According to r2SCAN, a Zn atom (bonded to 4 O; 3.06 Å from the defect) at interstitial H (charge -1; as a hydroxyl; nearest metals Ga at 2.3 Å, Ga at 2.5 Å, Ga at 2.6 Å, Zn at 3.1 Å and Zn at 3.1 Å) in amorphous Ga-Zn oxide (Ga:Zn = 1:2) (remark: such values missed their lab check; a learned potential made the glass; metals trap two of the electrons, and in HSE06 such forms are almost never as stable as charge +1) has a quadrupole coupling C_Q of ⁶⁷Zn of -12.4 MHz and a field-gradient asymmetry η of 0.80.
According to LAK on r²SCAN geometries, a Zn atom (bonded to 4 O; 3.21 Å from the defect) at interstitial H (charge -1; as H on metal; nearest metals Zn at 1.6 Å, Zn at 1.9 Å, In at 2.9 Å, Zn at 3.0 Å and Zn at 3.0 Å) in amorphous In-Zn oxide (In:Zn = 1:3) (remark: such values missed their lab check; a learned potential made the glass; usually not the lowest form at this charge) has a quadrupole coupling C_Q of ⁶⁷Zn of 20.6 MHz.
According to LAK on r²SCAN geometries, a Zn atom (bonded to 4 O; 3.23 Å from the defect) at interstitial H (charge -1; as a hydroxyl; nearest metals Zn at 2.4 Å, Ga at 2.6 Å, In at 2.6 Å, In at 2.7 Å and Ga at 2.9 Å) in amorphous InGaZnO4 of low density (5.24 g/cm³) (remark: such values missed their lab check; a learned potential made the glass; metals trap two of the electrons, and in HSE06 such forms are almost never as stable as charge +1) has a quadrupole coupling C_Q of ⁶⁷Zn of -13.1 MHz.
According to HSE06 on r²SCAN geometries, a Zn atom (bonded to 4 O; 3.62 Å from the defect) at an O vacancy (charge 0; the missing O was bonded to 3 In and 1 Zn; nearest metals In at 1.8 Å, Zn at 1.8 Å, In at 2.5 Å, In at 3.1 Å and Zn at 3.6 Å) in amorphous multicomponent oxide with In, Ga and Zn cations in a mole ratio of 4:2:3 (remark: such values missed their lab check; a learned potential made the glass) has a quadrupole coupling C_Q of ⁶⁷Zn of -23.5 MHz.